HoBS3 (P63/m) was studied in r2SCAN+rVV10, where its E$_{form}$ equals -1.33 eV/atom.
Within PBE0, triclinic magnesium pyroborate is found to have an E$_{form}$ of -2.74 eV/atom.
Within r2SCAN meta-GGA, antiperovskite Ba3SnO (Pm-3m) is found to have a bulk modulus of 41 GPa.
Fe3O4 (I41md) was studied in r2SCAN meta-GGA, where its computed E$_{gap}$ equals 0.00 eV.
AgCl$_{3}$Co$_{2}$Se (#115) was studied in r2SCAN meta-GGA, where its atomic volume equals 23.2 Å3/atom.
La2CdO4 (C2/m) was studied in the RPA on the volume (on PBEsol's orbitals), where its RPA equilibrium volume equals 17.57 Å3/atom.
Within HSE06 hybrid DFT, F$_{6}$KNaTh (#147) is found to have a computed E$_{gap}$ of 9.31 eV.
Within DFT (PBE), Cl$_{2}$S$_{2}$Ta (#12) is found to have an atomic volume of 26.7 Å3/atom.
B$_{2}$FeNb$_{2}$ (#127) was studied in r2SCAN meta-GGA, where its modulus of rigidity equals 169.5 GPa and its elastic modulus equals 414 GPa.
CaZrSe2 (P63/mmc) was studied in r2SCAN meta-GGA, where its E$_{form}$ equals -1.76 eV/atom.
Within r2SCAN meta-GGA, Zr5N4Se4 (P2/m) is found to have a ρ of 5.95 g/cm^3, an E$_{compound}$ − E$_{competing}$ phases of 58 meV/atom and an atomization energy per atom of 6.20 eV/atom.
B2 sodium chloride was studied in r2SCAN0, where its computed direct band gap equals 7.22 eV, its ρ equals 2.35 g/cm^3 and its E$_{compound}$ − E$_{competing}$ phases equals 163 meV/atom. In the lab, NaCl (rock salt, Fm-3m) shows a density of 2.165 g/cm³. In the lab, NaCl (rock-salt, Fm-3m) shows a band gap of 8.5 eV (approximate).